First-principles data

* Cs2VF4 [I4/mmm], (001) surface, 14.6 Å film: PET-OMat-S (machine-learned potential) (remark: not the ground state) E_surf 0.07 J/m^2
* CrN (chromium nitride) [I4/mmm, tetragonal], Cd_Cr center, on 1 of 16 sublattice sites: DFT-PBEsol electronic density of states near the Fermi level (within about 0.4 eV) 0.752 states/eV per atom, spin polarisation near the Fermi level 7.81 %, M_tot per cell 2.661 μ_B, largest atomic spin magnetic moment 2.086 μ_B
* HgP2 [P63/mmc], (11-20) surface, 9.9 Å film: TM (remark: doubtful) electronic density of states near the Fermi level (within about 0.2 eV) 0.266 states/eV per atom
* LaBr2, Cl substituting for Br in a sheet, 1 in 24: DFT-r2SCAN (remark: doubtful: the cells may differ in a second way, such as a distortion that only some of them made, so their differences needn't come from the stated change) ΔE_sub -0.47 eV
* Pb4SnSe2Te3 [Imm2], (100) surface, 8.9 Å film: SOGGA theoretical smallest valence-to-conduction band gap at the same k-point 0.807 eV
* Lu3Ru2Al [P4/mmm]: DFT-PBEsol electronic density of states near the Fermi level (within about 0.4 eV) 0.540 states/eV per atom
* In₂Te (0001) surface [P3̄m1, trigonal], thickness t = 16.6 Å: DFT-PBEsol work function 3.80 eV
* Pd₃Cu₅ [Cmmm, orthorhombic]: HSEsol theoretical band gap 0.00 eV
* Ge₂Bi₂Te₅ [R3m, rhombohedral], Zn_Bi center (site 2 of 2), on 1 of 8 sublattice sites: r²SCAN+rVV10 ΔE_sub -0.19 eV
* Sr₂CaIr [Pnma, orthorhombic], Fe_Ir center, on 1 of 8 sublattice sites: DFT-PBEsol (remark: doubtful: the cell isn't fully relaxed) electronic density of states near the Fermi level (within about 0.4 eV) 0.665 states/eV per atom, spin polarisation near the Fermi level -16.55 %, M_tot per cell 1.296 μ_B, largest atomic spin magnetic moment 2.523 μ_B
* InGa₃Al₂As₆ [Pm, monoclinic], V_Ga⁰ center (site 2 of 3), vs. pure elements, 48 atoms/cell: DFT-HSE06 (remark: doubtful: it includes the strain energy of another functional's geometry) E_f 4.51 eV
* Sc₂ZrN₃, slab cut parallel to the (001) plane, thickness ≈ 10 Å, indexed as {110} in the underlying cubic cell: DFT (LDA) electronic density of states near the Fermi level (within about 0.2 eV) 0.269 states/eV per atom
* Hf5TaRu6 [Immm], (001) surface, 13.6 Å film: DFT-HSE06 work function 4.35 eV
* LaPd₅P [P4/mmm, tetragonal], Ba_La center, on 1 of 4 sublattice sites: r²SCAN+SOC electronic density of states near the Fermi level (within about 0.4 eV) 0.341 states/eV per atom
* Ga₆AlAsSb₆ [Imm2, orthorhombic]: DFT-HSE06 theoretical maximum bandgap in the neighbourhood of the Fermi energy 0.940 eV, theoretical HOMO-LUMO gap 0.940 eV
* TiRhCuSn [F-43m], (110) surface, 6.6 Å film: DFT-PBEsol work function 4.50 eV